First-principles data

reaction MoH2Cp2* → MoH2(Cp)* + (Cp)* on Mo(321) precovered with 6.6 CO per nm², A = 1.67 nm²; harmonic transition-state theory on RPBE//rev-vdW-DF2 (remark: an adsorbate's ring lies on the surface, and has nearly left its metal; the barrier may be too high, as the path starts above the reactants' lowest state; may be too fast, as any rise to the separated fragments isn't counted); log10 of the forward rate constant in s⁻¹ (200 °C): 4.8; log10 of the forward rate constant in s⁻¹ (300 °C): 6.2; log10 of the forward rate constant in s⁻¹ (400 °C): 7.2
amorphous Ga-Zn oxide (Ga:Zn = 2:1), O atom (bonded to 2 Ga and 1 Zn; 3.29 Å from the defect) at an O vacancy holding one H (charge +1; as H on metal; the missing O was bonded to 2 Ga and 2 Zn; nearest metals Ga at 2.2 Å, Zn at 2.4 Å, Ga at 2.4 Å, Zn at 2.6 Å and Ga at 3.5 Å); r2SCAN meta-GGA (remark: not checked against measurements; a learned potential made the glass; without the cell's charged background, about 0.2 eV higher per unit of positive charge; with the core hole its sign may differ); initial-state O 1s binding-energy shift (relative to its element's mean in the defect-free film): 0.22 eV; initial-state O 1s binding-energy shift (relative to the same atom without the defect): 0.25 eV
mono-H-terminated Ge(111), one H per top-layer Ge, etch step (*Ge)2GeCl2 + Cl(g) → (*Ge)GeCl3 + *Ge• (Cl• breaking the Ge-Ge back bond; once the site has reacted with 1 HCl), cell area 1.25 nm²; r2SCAN+rVV10 (remark: this method missed its lab check on barriers; a barrierless path may exist; its electronic state is in doubt; semilocal DFT tends to lower or remove radicals' barriers; without the halogen atom's spin-orbit coupling); transition-state energy (relative to the separated reactants): -1.67 eV
Al(N(CH3)2)2[CH3C(NCH3)2] surface species on the Al/Sc-terminated (111) facet of Al3Sc, Me-amd: N,N'-dimethylacetamidinate; detailed balance with unit sticking on r2SCAN+rVV10//rev-vdW-DF2 (remark: the same calculation in rev-vdW-DF2 missed its lab check on binding energies); log10 of the desorption rate constant in s⁻¹ (200 °C): 1.3
gallium nitride (GaN), gallium-site manganese complexed with gallium-site aluminum, charge +1, spin 3/2, about C1 symmetry, nucleus: Ga with 4 N at 1.93 to 2.00 Å, 3.21 Å from the atom with the most spin; PBEsol on HSE06 geometries; quadrupole coupling eQVzz/h of ⁶⁹Ga: 15.8 MHz; net spin on the atom (in its Voronoi cell): 0.012 electrons
gaseous ZnEtCl, name: chloro(ethyl)zinc; G0W0@ωB97X-D3(BJ)//ωB97X-D3(BJ); binding energy of occupied level 1 (counted from the highest, with levels of like energy grouped): 10.3 eV
amorphous Ga-Zn oxide (Ga:Zn = 1:1), O atom (bonded to 2 Ga and 1 Zn; 2.78 Å from the defect) at interstitial H (charge +1; as a hydroxyl; nearest metals Ga at 2.4 Å, Zn at 2.4 Å, Ga at 2.7 Å, Ga at 2.7 Å and Zn at 2.9 Å); LAK on r2SCAN geometries (remark: such values missed their lab check; a learned potential made the glass; includes a lasting rearrangement of the glass); quadrupole coupling C_Q of ¹⁷O: 5.46 MHz
ruthenium aluminide (RuAl) (Pm-3m), interstitial-interstitial C–H complex, CsCl type structure, 108-site supercell, 1.99 Å apart, sharing 3 host neighbours, C beside 2 Al and 4 Ru, H beside 2 Al and 2 Ru; r2SCAN meta-GGA (remark: not checked against measurements); binding energy (positive if they attract): -0.699 eV
gaseous VH(OEt)3, name: triethoxohydridovanadium; binary-encounter-Bethe (BEB) theory on G0W0 levels//ωB97X-D3(BJ) (remark: not checked against measurements); total electron-impact ionization cross section at 70 eV: 27.2 Å²; total electron-impact ionization cross section at 100 eV: 27.0 Å²; total electron-impact ionization cross section at 200 eV: 22.1 Å²; total electron-impact ionization cross section at 500 eV: 13.3 Å²; total electron-impact ionization cross section at 1000 eV: 8.12 Å²
amorphous gallium zinc oxide with an atomic Ga:Zn ratio of 1:2, Ga atom (neighbours O at 1.85, 1.90 and 1.92 Å; nearest metal Zn at 2.87 Å; 1.64 Å from the defect) with the most spin in its sphere at an O vacancy (charge +1; the missing O was bonded to 1 Ga and 2 Zn; nearest metals Ga at 1.6 Å, Zn at 1.9 Å, Zn at 2.1 Å, Ga at 2.9 Å and Zn at 3.4 Å); r2SCAN meta-GGA (remark: a learned potential made the glass; this form is never the stable one in HSE06); net s spin on the atom (in its PAW sphere): 0.127 electrons; net p spin on the atom (in its PAW sphere): 0.120 electrons; net d spin on the atom (in its PAW sphere): 0.004 electrons
rhodium aluminide (RhAl) (Pm-3m), under uniaxial tension along [100], all other stress components relaxed; r2SCAN meta-GGA; stiffness of the softest long-wavelength acoustic wave (at 20% tensile strain): 47.7 GPa; stiffness of the softest long-wavelength acoustic wave (at 25% tensile strain): 40.1 GPa
lone Re ad-atom on Pt(111); transition-state theory on PBEsol with r2SCAN+rVV10's prefactor (remark: the same calculation in r2SCAN+rVV10 missed its lab check on barriers; the prefactor is assumed, and may be tenfold off); rate per path of exchange with a surface atom (25 °C): 1.5e-05 s⁻¹; rate per path of exchange with a surface atom (100 °C): 0.050 s⁻¹; rate per path of exchange with a surface atom (250 °C): 520 s⁻¹; rate per path of exchange with a surface atom (400 °C): 89000 s⁻¹
amorphous SiO2 with 4.1 OH/nm², band of the O-H stretch of hydrogen-bonded OH bonded to Si (one mode per cell) at the reacting site before the step O-H* + O-HfI3* → (O)2HfI2* + HI (earlier: HfI4 binds at O-H and loses I as HI), simulation cell of 1.5 nm²; r2SCAN+rVV10 (remark: such values missed their lab check in r2SCAN+rVV10; one small patch, and a learned potential made the glass; rough for a hydrogen-bonded group); anharmonic wavenumber (Morse estimate): 3304 cm-1
grain-boundary diffusion of Y along the Σ11 (113)[1-10] symmetric tilt boundary of fcc Rh; RPBE (remark: the same calculation in r2SCAN missed its lab check); migration barrier of the pair of substitutional Y and a vacancy on Rh sites (along [1-10]): 2.43 eV; migration barrier of the pair of substitutional Y and a vacancy on Rh sites (along [33-2]): 2.89 eV
a parallel bilayer of GaSe-type InS on SnSe2 in AbC BccB stacking, sites lettered from the bottom, anions in capitals, strained to a common lattice; HSE06 on r2SCAN+rVV10 geometries (remark: not checked against measurements); valence band maximum relative to the vacuum above (at 0.25 of the way from Γ to M): -6.604 eV; share of the valence band maximum on layer 1 from the bottom: 100 %; share of the valence band maximum on layer 2 from the bottom: 0.00 %; conduction band minimum relative to the vacuum above (at M): -5.125 eV; share of the conduction band minimum on layer 1 from the bottom: 98 %; share of the conduction band minimum on layer 2 from the bottom: 2 %
clean AlN(10-10) surface, O atom (in C5H2F5O2; bonded to C, and to Al of the surface; accepting an H bond from O) of reacted hexafluoroacetylacetone (enol) (split into C5H2F5O2 (on Al and N) and F (on Al)), θ = 1.08 nm⁻²; r2SCAN ΔSCF on r2SCAN+rVV10 geometries (remark: its lab check passed, but had no case like this; other products may be lower); core-level O 1s binding energy (from the vacuum level of the adsorbate-free surface, calibrated to one measured line): 536.85 eV